Computed values

| crystal | space group | case | method | remark | result |
|---|---|---|---|---|---|
| m-HfO2(001) on a-SiO2 | - | O atom (bonded to 2 Si at 1.67 to 1.71 Å and 1 Hf at 2.79 Å; 5.0 Å from the defect's centre; 1.1 Å into the amorphous SiO2 from the interface) at an O vacancy (charge +2; 2.5 Å into the monoclinic HfO2 from the interface) in a stack | HSE06 ΔSCF | atoms' shifts narrowly missed their lab check; one small model of the interface | ΔBE (O 1s, same atom, with defect minus without) 0.91 eV |
| reactant adduct in the vapor-phase protolysis step PtF6 + H2O2 → Pt(OOH)F5 + HF | - | S = 1 | ωB97M-V//ωB97X-D3(BJ) | not checked against measurements; strong spin-orbit coupling is left out | ΔH(298 K) relative to separated reactants -244.5 kJ/mol |
| Os | No. 194 | unsupported (11-20) film with a thickness of 3.01 nm, made, 22-layer slab | r2SCAN | this method missed its lab check on elements' work functions; magnetic here, unlike the bulk, perhaps spuriously | Φ 4.78 eV |
| monoclinic Ga2O3 | - | sulfur-sulfur pair (S_{O}–S_{O}), charge +1, spin 1/2, on the O site with 3 Ga at a mean 1.91 Å and the O site with 3 Ga at a mean 1.91 Å, about Ci symmetry, nucleus: O with 4 Ga at 1.87 to 2.12 Å, 2.88 Å from the atom with the most spin, mean of 2 alike | HSE06 | this charge is never the stable one | principal component of A(¹⁷O) with the smallest absolute value -7.43 MHz; principal component of A(¹⁷O) with the second-largest magnitude -7.72 MHz; ¹⁷O HFC principal value A_ii (greatest in magnitude) -15.4 MHz; core spin-polarisation contribution to A_iso(¹⁷O) 1.82 MHz |
| Ge:Mg (Fd-3m, 3.12 at.% substitutional, N_Mg = 1.4×10²¹ cm⁻³) | - | periodic dopants in the neutral charge state, lattice vectors of the r2SCAN-relaxed undoped host | r2SCAN | not checked against measurements | calculated lattice-strain component of ΔE_g upon doping -0.044 eV |
| Al2O3 layer on the (0001) surface of Al0.25Ga0.75N | - | O atom (bonded to 2 Al at 1.76 to 1.79 Å and 1 Ga at 2.06 Å; 2.5 Å from the defect's centre; 1.1 Å into the amorphous Al2O3 from the interface at the Ga face (0001) of Al0.25Ga0.75N) at an O vacancy (charge +2; 3.0 Å into the amorphous Al2O3 from the interface at the Ga face (0001) of Al0.25Ga0.75N) in a stack | HSE06 ΔSCF | atoms' shifts narrowly missed their lab check; one small model of the interface; the glass has partly ordered | ΔBE (O 1s, same atom, with defect minus without) 1.58 eV |
| Ta self-diffusion along the Σ3 (111)[1-10] symmetric tilt grain boundary in bcc Ta | - | - | RPBE | the same calculation in r2SCAN missed its lab check; may depend on the cell's width | formation energy of the Ta self-interstitial atom (SIA) 1.15 eV |
| gaseous BHCl2 | - | name: dichloroborane | binary-encounter-Bethe (BEB) theory on G0W0 levels//ωB97X-D3(BJ) | not checked against measurements | total cross section for ionization by electron impact at 200 eV 6.45 Å²; total cross section for ionization by electron impact at 500 eV 3.69 Å²; total cross section for ionization by electron impact at 1000 eV 2.21 Å² |
| a-GaZnO (Ga:Zn = 1:2) | - | Zn atom (bonded to 3 O; to 4 O without the defect; 1.63 Å from the defect) at an O vacancy with one H 2.4 Å away (charge -1; as H on metal; the missing O was bonded to 1 Ga and 3 Zn; the metals nearest to the vacant site are Zn at 1.6 Å, Ga at 1.8 Å, Zn at 2.0 Å, Zn at 2.5 Å and Zn at 3.5 Å) | r2SCAN | such values missed their lab check; a learned potential made the glass; metals trap two of the electrons, and in HSE06 such forms are almost never as stable as charge +1 | ⁶⁷Zn quadrupolar coupling constant C_Q -16.2 MHz; quadrupolar asymmetry 0.74 |
| α-cristobalite SiO2(101) with a single-silanol surface concentration of 4.9 × 10¹⁴ cm⁻² | - | reaction O-AlMeCl* + NH3 → O-AlMe(NH2)* + HCl (co-reactant's ligand exchange; following O-H* + AlMe2Cl → O-AlMeCl* + CH4; the grafted Al is bonded to one O and one OH of the surface), periodic cell with a 1.63 nm² cross section | RPBE//r2SCAN+rVV10 | not checked against measurements; includes a rearrangement of the surface | E_ads before reaction (negative = bound) -1.01 eV |
| amorphous InGaZnO4 (cooled at 3 K/ps) | - | O atom (bonded to 1 In, 1 Ga and 1 Zn; to 2 In, 1 Ga and 1 Zn without the defect; 2.83 Å from the defect) at an O vacancy (charge 0; the missing O was bonded to 1 In, 1 Ga and 1 Zn; nearest metals Zn at 1.5 Å, In at 1.6 Å, Ga at 2.6 Å, Ga at 3.3 Å and In at 3.7 Å) | r2SCAN | not checked against measurements; a learned potential made the glass; with the core hole its sign may differ | initial-state oxygen 1s core-electron binding energy minus its mean value in the film without defects -0.45 eV; O 1s binding energy shift without final-state effects, relative to the same atom in the absence of the defect 0.06 eV |
| Al(111) (clean) | - | band of the antisymmetric N-C stretch of CH3 bonded to N (mixed with the rock of CH3 bonded to N; the lower in wavenumber of 2 such; one mode per cell) at the reacting site after the step Hf(NMe2)4 → Hf(NMe2)3* + NMe2*, lateral cell size 1.1 nm² | rev-vdW-DF2 | not checked against measurements; the product may have lower forms | per-cell infrared absorption intensity for light polarized normal to the surface 0.0 km/mol |
| hexagonal La2O3 | P-3m1 | Al on La's site next to Hf on La's site, charge -1, atom: Al with 4 O at 1.77 to 1.84 Å, 1 Hf at 3.14 Å and 2 La at 3.23 Å, part of the defect | HSE06 ΔSCF on r2SCAN geometries | such values missed their lab check, which had only other elements | Al 2p XPS chemical shift vs. Al on the La site (q = 0) -0.23 eV |
| a shorted capacitor of polar (Pca21) Hf0.5Zr0.5O2 (111) between Rh(111) electrodes | - | 10 cation planes thick, ordered alloy, fcc Rh strained to fit the film, abrupt single-domain model, polarization counted from cubic fluorite, at the interface that the polarization points toward | r2SCAN+rVV10 | not checked against measurements | areal density of O(film)–Rh(electrode) contacts 6.6 per nm²; smallest interatomic separation between film-side O and electrode-side Rh 2.02 Å; average O(film)–Rh(electrode) bond length 2.06 Å; areal density of Zr(film)–Rh(electrode) contacts 17.7 per nm²; smallest interatomic separation between film-side Zr and electrode-side Rh 2.87 Å; average Zr(film)–Rh(electrode) bond length 3.36 Å |
| monolayer of GaInTe3 adopting the α-In2Se3 structure, layer sequence Te–In–Te–Ga–Te from top to bottom | - | polar form: fourfold metal down, structure: reversed, fourfold metal up, lattice of the polar form | r2SCAN | not checked against measurements; the gap closes away from the polar form, so it's sensitive to the k-mesh; the reversed form is unstable | relative energy with respect to the polar structure 386.30 meV per 5-atom cell |
| dissociation of adsorbed CHOH into COH* and H* on Al-terminated Ni2Al3(10-11) | - | - | RPBE//rev-vdW-DF2 | - | reaction barrier measured from the adsorbed reactant 1.43 eV |
| reaction Zr(cyclo[CCHCHCHCH])(Cp)* → Zr(Cp)* + cyclo[CCHCHCHCH]* on Si-terminated ZrSi2(021) (axes c < a < b) | - | - | rev-vdW-DF2 | this method puts whole depositions too far uphill | ΔE_rxn (species adsorbed separately) 0.41 eV |
| bare β-Mo2N(001) | - | ordered monolayer of the thiol C4H10S (R-SH → RS* + ½ H2, R = butyl), 3.69 molecules/nm², 2 per cell | optB88-vdW on rev-vdW-DF2 geometries | not checked against measurements; r2SCAN+rVV10's magnetism here may be an artefact; the uncoated surface has a lower, rebuilt form | average reaction energy per adsorbate (uncoated surface and gas as reference, negative = favourable) -2.47 eV |
| reaction CH3OH* → CH2OH* + H* on Ir(211) precovered with 1.6 hfac per nm² | - | 1.82 nm² cell, hfac: hexafluoroacetylacetonate | r2SCAN+rVV10//rev-vdW-DF2 | the same calculation in rev-vdW-DF2 missed its lab check on clean surfaces' barriers; any barrier to entering the layer is left out | E_TS relative to the gas-phase reactant -1.24 eV |
| Ge(111), with one H on each top Ge atom | - | ordered monolayer of the alkene C10H20 (Ge-H* + R-CH=CH2 → Ge-CH2CH2R*, R = octyl) | r2SCAN+rVV10 on rev-vdW-DF2 geometries | not checked against measurements; a small difference, which magnifies errors | reaction energy per additional molecule as coverage goes from 3.61 to 4.81 nm⁻² (negative if favourable) -2.2 eV |
| BN | F-43m | Fe on B's site, charge -1, 4 unpaired electrons, no free-carrier scattering, 1e20 defects/cm³ | r2SCAN + T-matrix and Boltzmann transport | this method missed its lab check on dopants that give free carriers; the defect's scattering is probably a little low; leaves out scattering by the defect's spin or reorientation | average inverse relaxation time for phonon-defect scattering at 3 THz (force-constant change ΔK only) 0.18 ns⁻¹; average inverse relaxation time for phonon-defect scattering at 4 THz (force-constant change ΔK only) 0.62 ns⁻¹; average inverse relaxation time for phonon-defect scattering at 6 THz (force-constant change ΔK only) 4.2 ns⁻¹; average inverse relaxation time for phonon-defect scattering at 8 THz (force-constant change ΔK only) 26 ns⁻¹; average inverse relaxation time for phonon-defect scattering at 12 THz (force-constant change ΔK only) 210 ns⁻¹; average inverse relaxation time for phonon-defect scattering at 16 THz (force-constant change ΔK only) 140 ns⁻¹ |
| oxygen vacancy near the a-Al2O3/a-SiO2 interface | - | depth in a-SiO2 = 0.5 Å, relative to interface 1 | HISS | one site in one model; the defect moves or rebonds away from this site; the same calculation in HSE06 missed its lab check | 0/-2 CTL referenced to the VBM of amorphous Al2O3 6.08 eV |
| non-polar orthorhombic (Pbcn) Hf0.5Zr0.5O2 with Y on 6.25% of the cation sites and Ta on 6.25% of the cation sites | - | clamped to the polar phase's (001) plane at 0% biaxial strain, in its own lowest orientation, one quasi-random Hf14Zr14Y2Ta2O64 cell | r2SCAN | not checked against measurements | minimum pseudocubic lattice parameter 5.061 Å; intermediate axis length of the pseudocubic unit cell 5.273 Å; longest cell edge in the pseudocubic setting 5.650 Å |
| Mo3Si | Pm-3n | Os on Mo's site | PBEsol on r2SCAN geometries | not checked against measurements | solution energy of Os relative to bulk Os and bulk Mo 0.94 eV |